Simulation summary

Q: What does transition-state theory on r²SCAN+rVV10 give for the reaction O-H* + ZrCp(NMe2)3 → O-Zr(C5H5)(NMe2)2* + HNMe2 (ZrCp(NMe2)3 = (cyclopentadienyl)tris(dimethylamido)zirconium) on non-crystalline HfO2 with 6.7 surface OH groups per square nanometer (supercell area 1.19 nm², p_gas = 10 Pa) (remark: this method missed its lab check on sticking probabilities; an upper limit; includes a rearrangement of the surface; no saddle was found; one patch of a glass that a learned potential made)?
A: The log10(r_net / s⁻¹) per site at 150 °C, competing reactions neglected is 4.2, the log10(r_net / s⁻¹) per site at 250 °C, competing reactions neglected is 4.1, the log10(r_net / s⁻¹) per site at 350 °C, competing reactions neglected is 4.1 and the log10(r_net / s⁻¹) per site at 450 °C, competing reactions neglected is 4.0.

Task: estimate the transition-state theory on rev-vdW-DF2//r²SCAN+rVV10 result for the reaction [C2H3O2]* + Hf(OtBu)4 → OtBu* + [C2H3O2]Hf(OtBu)3* (Hf(OtBu)4 = tetrakis(tert-butoxo)hafnium) at a full inhibitor layer of acetic acid (bound by AcOH → C2H3O2* + ½ H2; 7.4 per nm²) on bare tungsten(110) (supercell area 1.48 nm², p_gas = 10 Pa) (remark: not checked against measurements; a surface atom is drawn up, over an unknown barrier; from a constrained structure, not a true saddle; the final products' energy is unknown; with estimated vibrations).
Answer: log10(r_net / s⁻¹) per site at 150 °C, competing reactions neglected -100.7, log10(r_net / s⁻¹) per site at 250 °C, competing reactions neglected -82.9 and log10(r_net / s⁻¹) per site at 350 °C, competing reactions neglected -70.7

Q: What does transition-state theory on r²SCAN+rVV10 give for the reaction SiMe3(NMe2) → SiC4H12N* + CH3* (SiMe3(NMe2) = (dimethylamino)trimethylsilane) on bare molybdenum(110) (supercell area 1.12 nm², p_gas = 10 Pa) (remark: this method missed its lab check on sticking probabilities; the product can fall back, so it assumes a further step that takes 1 s; with estimated vibrations)?
A: The log10(r_net / s⁻¹) per site at 150 °C, competing reactions neglected is 4.4, the log10(r_net / s⁻¹) per site at 250 °C, competing reactions neglected is 4.2, the log10(r_net / s⁻¹) per site at 350 °C, competing reactions neglected is 3.2 and the log10(r_net / s⁻¹) per site at 450 °C, competing reactions neglected is 0.7.

Task: estimate the transition-state theory on r²SCAN+rVV10 result for the reaction [C4H11O3P]* + Ru(PhEt)(Et-chd) → [C4H11O3P]Ru(PhEt)* + Et-chd (Ru(PhEt)(Et-chd) = (1-ethyl-1,4-cyclohexadiene)(ethylbenzene)ruthenium) at a full inhibitor layer of butylphosphonic acid (bound by BuPO3H2 → PC4H10O3* + ½ H2; 5.7 per nm²), less one molecule per cell, on bare ruthenium(0001) (supercell area 1.57 nm², p_gas = 10 Pa) (remark: not checked against measurements; from a constrained structure, not a true saddle; the final products' energy is unknown; the reference layer relaxed to a lower form; with estimated vibrations).
Answer: log10(r_net / s⁻¹) per site at 150 °C, competing reactions neglected -50.0, log10(r_net / s⁻¹) per site at 250 °C, competing reactions neglected -40.5 and log10(r_net / s⁻¹) per site at 350 °C, competing reactions neglected -34.0

Q: What does transition-state theory on ωB97M-V//r²SCAN+rVV10 give for the reaction C4H7O2* + H* → C3H8 + CO2* at a full inhibitor layer of butanoic acid (bound by nPrCOOH + OH* → C4H7O2* + H2O; 3.4 per nm²) on amorphous SiO2 with 4.1 OH per nm² (1.45 nm² cell) (remark: r2SCAN+rVV10 missed its lab check on layers' densities and losses; a higher saddle may lie on the way; one patch of a glass that a learned potential made; the loss may only thin the layer; the slab has a lower form; with estimated vibrations)?
A: The log10(r_net / s⁻¹) per site at 150 °C, competing reactions neglected is -31.9, the log10(r_net / s⁻¹) per site at 250 °C, competing reactions neglected is -23.2, the log10(r_net / s⁻¹) per site at 350 °C, competing reactions neglected is -17.3 and the log10(r_net / s⁻¹) per site at 450 °C, competing reactions neglected is -13.1.

Q: What does transition-state theory on r²SCAN+rVV10 give for the reaction thiophene → C4H4S* (with its ring open) on clean TiN(100) (supercell area 1.16 nm², p_gas = 10 Pa) (remark: this method missed its lab check on sticking probabilities; the product can fall back, so it assumes a further step that takes 1 s)?
A: The log10(r_net / s⁻¹) per site at 150 °C, competing reactions neglected is -3.8, the log10(r_net / s⁻¹) per site at 250 °C, competing reactions neglected is -4.7, the log10(r_net / s⁻¹) per site at 350 °C, competing reactions neglected is -6.0 and the log10(r_net / s⁻¹) per site at 450 °C, competing reactions neglected is -7.0.

Q: What does transition-state theory on rev-vdW-DF2//r²SCAN+rVV10 give for the reaction Mo(CO)6 → Mo(CO)5* + CO at a full inhibitor layer of trichloro(propyl)silane (bound by Si(nPr)Cl3 + H* → SiC3H7Cl2* + HCl; 2.7 per nm²), less one molecule per cell, on non-crystalline Al2O3 with 7.2 surface OH groups per square nanometer (supercell area 1.11 nm², p_gas = 10 Pa) (remark: not checked against measurements; an unconfirmed saddle; one patch of a glass that a learned potential made; the separated products may be too high; the slab has a lower form; with estimated vibrations)?
A: The log10(r_net / s⁻¹) per site at 150 °C, competing reactions neglected is -11.8, the log10(r_net / s⁻¹) per site at 250 °C, competing reactions neglected is -9.7 and the log10(r_net / s⁻¹) per site at 350 °C, competing reactions neglected is -8.2.

Q: What does transition-state theory on rev-vdW-DF2//r²SCAN+rVV10 give for the reaction O-H* + CoCp(CO)2 → O-Co(CO)2* + CpH (CoCp(CO)2 = dicarbonyl(cyclopentadienyl)cobalt) on Cu2O(100) with 5.6 bridging OH/nm² (model of native copper oxide) (supercell area 1.43 nm², p_gas = 10 Pa) (remark: this method missed its lab check on sticking probabilities; a structure isn't fully relaxed; its electronic state is in doubt; with estimated vibrations)?
A: The log10(r_net / s⁻¹) per site at 150 °C, competing reactions neglected is -12.2, the log10(r_net / s⁻¹) per site at 250 °C, competing reactions neglected is -10.1, the log10(r_net / s⁻¹) per site at 350 °C, competing reactions neglected is -8.6 and the log10(r_net / s⁻¹) per site at 450 °C, competing reactions neglected is -7.6.

Q: What does transition-state theory on HSE06-D3(BJ)//r²SCAN+rVV10 give for the reaction C5H7O2* + H* → Hacac at a full inhibitor layer of acetylacetone (enol) (bound by Hacac + OH* → C5H7O2* + H2O; 3.0 per nm²) on hydroxylated monoclinic ZrO2(-111), with 4.5 bridging OH per nm² (1.33 nm² cell) (remark: r2SCAN+rVV10 missed its lab check on layers' densities and losses; a higher saddle may lie on the way; from a constrained structure, not a true saddle; the loss may only thin the layer; with estimated vibrations)?
A: The log10(r_net / s⁻¹) per site at 150 °C, competing reactions neglected is -19.6, the log10(r_net / s⁻¹) per site at 250 °C, competing reactions neglected is -13.3, the log10(r_net / s⁻¹) per site at 350 °C, competing reactions neglected is -9.0 and the log10(r_net / s⁻¹) per site at 450 °C, competing reactions neglected is -5.9.

Q: What does transition-state theory on r²SCAN+rVV10 give for the reaction O-H* + Hf(OiPr)4 → O-Hf(OiPr)3* + iPrOH (Hf(OiPr)4 = tetraisopropoxohafnium) on β-Si3N4(0001) surface with OH and NH densities of 6.0 and 6.0 nm⁻², respectively (supercell area 1.50 nm², p_gas = 10 Pa) (remark: this method missed its lab check on sticking probabilities; the slab has a lower form)?
A: The log10(r_net / s⁻¹) per site at 150 °C, competing reactions neglected is 4.1, the log10(r_net / s⁻¹) per site at 250 °C, competing reactions neglected is 4.1, the log10(r_net / s⁻¹) per site at 350 °C, competing reactions neglected is 4.0 and the log10(r_net / s⁻¹) per site at 450 °C, competing reactions neglected is 3.8.

Task: estimate the transition-state theory on r²SCAN+rVV10 result for the reaction HfCp(NMe2)3 → C11H22HfN3* + H* (by C-H scission; HfCp(NMe2)3 = (cyclopentadienyl)tris(dimethylamido)hafnium) at a full inhibitor layer of iodoethane (bound by EtI → C2H5* + I*; 2.7 per nm²), less one molecule per cell, on bare copper(111) (supercell area 1.48 nm², p_gas = 10 Pa) (remark: not checked against measurements; a product has no bond to the surface, and might desorb; assumes that the H is carried off; with estimated vibrations).
Answer: log10(r_net / s⁻¹) per site at 150 °C, competing reactions neglected 3.5, log10(r_net / s⁻¹) per site at 250 °C, competing reactions neglected 2.4 and log10(r_net / s⁻¹) per site at 350 °C, competing reactions neglected 1.6

Task: estimate the transition-state theory on HSE06-D3(BJ)//r²SCAN+rVV10 result for the reaction Ge-H* + SiH2Cl2 → Ge-SiH2Cl* + HCl on Si0.5Ge0.5(100)(2×1) at 1 ML H coverage (one H on each dimer atom) (supercell area 1.22 nm², p_gas = 10 Pa) (remark: r2SCAN+rVV10 missed its lab check on sticking probabilities; one random arrangement of the alloy; with estimated vibrations).
Answer: log10(r_net / s⁻¹) per site at 150 °C, competing reactions neglected -14.6, log10(r_net / s⁻¹) per site at 250 °C, competing reactions neglected -11.7, log10(r_net / s⁻¹) per site at 350 °C, competing reactions neglected -9.7 and log10(r_net / s⁻¹) per site at 450 °C, competing reactions neglected -8.2

Q: What does transition-state theory on rev-vdW-DF2//r²SCAN+rVV10 give for the reaction O-H* + MoO2Cl2 → O-MoO2Cl* + HCl at a full inhibitor layer of aniline (bound by aniline + OH* → C6H6N* + H2O; 2.7 per nm²), less one molecule per cell, on non-crystalline TiO2 with 4.1 surface OH groups per square nanometer (supercell area 1.46 nm², p_gas = 10 Pa) (remark: not checked against measurements; one patch of a glass that a learned potential made; with estimated vibrations)?
A: The log10(r_net / s⁻¹) per site at 250 °C, competing reactions neglected is 2.0, the log10(r_net / s⁻¹) per site at 400 °C, competing reactions neglected is 1.3 and the log10(r_net / s⁻¹) per site at 550 °C, competing reactions neglected is 1.0.

Q: What does transition-state theory on r²SCAN+rVV10 give for the reaction [C2H3O2]* + HfCl4 → Cl* + [C2H3O2]HfCl3* at a full inhibitor layer of acetic acid (bound by AcOH → C2H3O2* + ½ H2; 6.8 per nm²) on bare cobalt(0001) (supercell area 1.47 nm², p_gas = 10 Pa) (remark: not checked against measurements; from a constrained structure, not a true saddle; the product can fall back, so it assumes a further step that takes 1 s; the top may be a constrained point on the way into the layer; with estimated vibrations)?
A: The log10(r_net / s⁻¹) per site at 150 °C, competing reactions neglected is 0.9, the log10(r_net / s⁻¹) per site at 250 °C, competing reactions neglected is -0.9 and the log10(r_net / s⁻¹) per site at 350 °C, competing reactions neglected is -2.7.

Task: estimate the transition-state theory on ωB97M-V//r²SCAN+rVV10 result for the reaction [C2H3O2]* + HfCl4 → Cl* + [C2H3O2]HfCl3* at a full inhibitor layer of acetic acid (bound by AcOH + OH* → C2H3O2* + H2O; 4.1 per nm²) on amorphous MoO3 with 4.1 OH per nm² (a model of molybdenum's native oxide) (1.46 nm² cell, gas at 10 Pa) (remark: not checked against measurements; a lower path may exist; a structure isn't fully relaxed; a surface atom is drawn up, over an unknown barrier; from a constrained structure, not a true saddle; in the adsorbed product the ligand only bridges to the surface; one patch of a glass that a learned potential made; other bonds change too; the product can fall back, so it assumes a further step that takes 1 s; the reference layer relaxed to a lower form; with estimated vibrations).
Answer: log10(r_net / s⁻¹) per site at 150 °C, competing reactions neglected -3.6, log10(r_net / s⁻¹) per site at 250 °C, competing reactions neglected -4.1 and log10(r_net / s⁻¹) per site at 350 °C, competing reactions neglected -5.7

Q: What does transition-state theory on r²SCAN+rVV10 give for the reaction SiHCl3 → SiHCl2* + Cl* (opening one of the surface's Si-Si bonds) on 2×1-reconstructed Si(100) with both atoms of each dimer terminated by one Cl apiece (supercell area 1.18 nm², p_gas = 10 Pa) (remark: this method missed its lab check on sticking probabilities; a higher saddle may lie on the way; an unconfirmed saddle; the product can fall back, so it assumes a further step that takes 1 s; with estimated vibrations)?
A: The log10(r_net / s⁻¹) per site at 150 °C, competing reactions neglected is -37.7, the log10(r_net / s⁻¹) per site at 250 °C, competing reactions neglected is -31.3, the log10(r_net / s⁻¹) per site at 350 °C, competing reactions neglected is -28.4 and the log10(r_net / s⁻¹) per site at 450 °C, competing reactions neglected is -26.3.